Within r2SCAN+rVV10, PbSnTe2 (R3m, No. 160) is found to have a Δa/a (%) per 1% ΔV/V of 0.25 and a percent change in lattice parameter c per 1% change in volume of 0.51.